DFT (r2SCAN) predicts that Ba2AlF7 (C2/c) has an elastic constant (C46) of -6.3 GPa.
r²SCAN+rVV10 predicts that Al2Si4O12 (P-1, #2) has an elastic constant (C45) of 5.4 GPa, an elastic constant (C46) of 0.4 GPa and an elastic constant (C56) of -0.1 GPa.
DFT (r2SCAN) gives PbK2F4 (Pbam, #55) an elastic constant (C11) of 64.4 GPa, an elastic constant (C12) of 20.5 GPa, an elastic constant (C13) of 30.7 GPa, an elastic constant (C22) of 33.2 GPa, an elastic constant (C23) of 30.0 GPa and an elastic constant (C33) of 65.6 GPa.
r²SCAN+U predicts that CrAlO3 (R-3, #148) has an elastic constant (C11) of 427 GPa, an elastic constant (C12) of 151 GPa, an elastic constant (C13) of 154 GPa, an elastic constant (C33) of 428 GPa, an elastic constant (C44) of 154 GPa and an elastic constant (C14) of -1.7 GPa.
DFT (r2SCAN) predicts that GaZn2MgY4 (R-3m, #166) has an elastic constant (C11) of 115 GPa, an elastic constant (C12) of 40.9 GPa, an elastic constant (C13) of 27.1 GPa, an elastic constant (C33) of 123 GPa, an elastic constant (C44) of 30.7 GPa and an elastic constant (C14) of -9.7 GPa.
DFT (r2SCAN) predicts that Ga11O15N (P1, #1) has an elastic constant (C24) of -2.2 GPa, an elastic constant (C25) of 4.1 GPa, an elastic constant (C26) of -0.3 GPa, an elastic constant (C34) of 1.7 GPa, an elastic constant (C35) of 17.2 GPa and an elastic constant (C36) of -1.8 GPa.
r²SCAN+U predicts that CrSO4·3H2O (Cc, #9) has an elastic constant (C46) of 2.1 GPa.
r²SCAN+U gives K2NiZr2F12·6H2O (P2_1/c, #14) an elastic constant (C11) of 34.2 GPa, an elastic constant (C12) of 21.3 GPa, an elastic constant (C13) of 21.5 GPa, an elastic constant (C22) of 58.5 GPa, an elastic constant (C23) of 20.0 GPa and an elastic constant (C33) of 54.1 GPa.
r²SCAN+rVV10 predicts that C12H8CdI2N2 (C2/c, #15) has an elastic constant (C11) of 17.2 GPa, an elastic constant (C12) of 5.0 GPa, an elastic constant (C13) of 11.0 GPa, an elastic constant (C22) of 42.2 GPa, an elastic constant (C23) of 8.8 GPa and an elastic constant (C33) of 20.5 GPa.
r²SCAN+rVV10 gives Au2SiS3 (Cmc2_1, #36) an elastic constant (C44) of 43.8 GPa, an elastic constant (C55) of 13.7 GPa and an elastic constant (C66) of 4.8 GPa.
DFT (r2SCAN) gives In3Ni2Sr3 (C2/m, #12) an elastic constant (C11) of 66.3 GPa, an elastic constant (C12) of 42.0 GPa, an elastic constant (C13) of 10.0 GPa, an elastic constant (C22) of 67.4 GPa, an elastic constant (C23) of 27.4 GPa and an elastic constant (C33) of 67.2 GPa.
DFT (r2SCAN) predicts that HfNb5 (Cmmm) has an elastic constant (C44) of 20.1 GPa, an elastic constant (C55) of 60.8 GPa and an elastic constant (C66) of 10.7 GPa.
DFT (r2SCAN) gives BiAg2O3 (Pnn2, #34) an elastic constant (C11) of 136 GPa, an elastic constant (C12) of 105 GPa, an elastic constant (C13) of 85.8 GPa, an elastic constant (C22) of 179 GPa, an elastic constant (C23) of 98.2 GPa and an elastic constant (C33) of 116 GPa.
r²SCAN+rVV10 gives Y6NiBr10 (P-1) an elastic constant (C45) of 2.5 GPa, an elastic constant (C46) of -1.6 GPa and an elastic constant (C56) of -0.5 GPa.
DFT (r2SCAN) gives Pt2O3F2 (P-1, #2) an elastic constant (C11) of 178 GPa, an elastic constant (C12) of 125 GPa, an elastic constant (C13) of 91.7 GPa, an elastic constant (C22) of 200 GPa, an elastic constant (C23) of 75.8 GPa and an elastic constant (C33) of 269 GPa.
DFT (r2SCAN) gives barium selenite (P2_1/m, #11) an elastic constant (C46) of 5.6 GPa.